Calculated properties

Task: estimate the DFT-PBEsol result for Sc6InN7 in C2/m (remark: doubtful).
Answer: static dielectric constant 48.6

Task: estimate the DFT-PBEsol result for ZnNiLa$_2$O$_6$ in R$\bar{3}$, rhombohedral ([0001] axis strained uniaxially by +1.5%) (remark: doubtful).
Answer: static dielectric constant 30.2

Q: What does DFT-PBEsol give for AlGa2P3 in I-4m2 (+2% biaxial strain in the (001) plane)?
A: The static dielectric constant is 12.2.

Q: What does DFT-PBE give for PtHfSi in F$\bar{4}$3m, cubic (using the TiPtSi cell parameters)?
A: The static dielectric constant is 17.7.

Q: What does DFT-PBEsol give for NaSbF6 in Fm-3m?
A: The static dielectric constant is 3.5.

Measurements on TeO2 (P41212) find a static permittivity of 23.44 (single crystal).
Task: estimate the DFT-PBEsol result for α-TeO$_2$ in P4$_1$2$_1$2, tetragonal.
Answer: static dielectric constant 26.2

In experiments on RbI (Fm-3m), the static permittivity is 4.91 (290 K).
Q: What does DFT-r2SCAN give for NaCl-type RbI?
A: The static dielectric constant is 4.8.

Task: estimate the DFT-PBEsol result for Ca2ZnN2 in I4/mmm (+1.6% biaxial strain in the (001) plane) (remark: doubtful).
Answer: static dielectric constant 16.6

Task: estimate the DFT-PBE result for alpha-KHF$_2$ in I4/mcm, tetragonal ([100] axis strained uniaxially by +0.75%).
Answer: static dielectric constant 6.6

Q: What does DFT-PBE give for HfSiC2 in R3m (+2.25% biaxial strain in the (0001) plane, other dimensions held)?
A: The static dielectric constant is 16.6.

In the lab, unstrained AlAs (zincblende, F-43m) shows a static permittivity of 10.06.
Q: What does DFT-PBEsol give for WZ AlAs (ε$_{biax}$ = +2.4% in the (10$\bar{1}$0) plane)?
A: The static dielectric constant is 12.0.

Q: What does DFT (LDA) give for SnHfO$_4$ in Cmmm, orthorhombic?
A: The static dielectric constant is 16.3.